First-principles data

[LDA] Ta6AlGe (space group Pm-3): theoretical E_gap = 0.00 eV
[r2SCAN+D3(BJ)] Hf3N2 (space group C2/m, no. 12): theoretical E_gap = 0.00 eV